LiNbO2 in P63/mmc
functional: PBE
direction-averaged hole mass mh (harmonic mean): 0.665 m_0

WMoS4, two-dimensional crystal, +1.5% biaxial strain in its plane
functional: PBEsol
average nearest-neighbor distance: 2.403 Å
geometric thickness (center to center of the outermost atoms): 3.093 Å
minimum distance from Mo to its nearest neighbors: 2.404 Å
longest Mo–X distance (X = first-shell neighbor): 2.410 Å

Mn2PBr in R3m
functional: PBE
remark: not the ground state
length of lattice vector a: 4.042 Å
cell parameter along the c axis: 21.70 Å
density ρ: 3.583 g/cm³
average nearest-neighbor distance: 2.432 Å
minimum distance from P to its nearest neighbors: 2.350 Å
longest P–X distance (X = first-shell neighbor): 2.365 Å

ZrWMo2N4 in P2/m, #10
functional: rSCAN
computed band gap Eg: 0.00 eV